{"formula": "hydroxylated m-HfO2(-111) with 2.3 terminal and 2.3 bridging OH groups per nm²", "case": "band of the bend of OH bonded to two Hf (the 3rd highest in wavenumber of 4 such; one mode per cell) at the reacting site after the step O-H* + SiH3(NSi2H6) → O-SiH3* + disilazane, 1.3 nm² cell", "xc": "PBEsol", "remark": "such values missed their lab check in r2SCAN+rVV10; the product may have lower forms", "harmonic frequency ω [1/cm]": 955}
{"formula": "W2C", "sg": "No. 162", "case": "Mg at the W position", "xc": "PBEsol on r²SCAN geometries", "remark": "not checked against measurements", "solution energy of Mg relative to bulk Mg and bulk W [eV]": 0.32}
{"formula": "Ge(111) covered by 1 ML F (one per top Ge atom)", "case": "etch step (*Ge)2GeF2 + HCl(g) → (*Ge)GeClF2 + *GeH (HCl breaking the Ge-Ge back bond; once the site has reacted with 1 F2), 1.25 nm² cell", "xc": "RPBE//r²SCAN+rVV10", "remark": "not checked against measurements; an adsorbed atom starts beneath the surface; other bonds change too", "reaction energy from the separated reactants to the product [eV]": 0.46}
{"formula": "bilayer of GaSe-type GaInSe2 (Se-Ga-In-Se from the bottom) in AbbA BccB stacking", "case": "sites lettered from the bottom, anions in capitals", "xc": "r²SCAN+rVV10", "remark": "not checked against measurements", "electrostatic potential difference (vacuum above minus vacuum below) [mV]": -505.1, "net number of electrons transferred per unit area from the lower layer to the upper layer [×10¹² cm⁻²]": 0.11}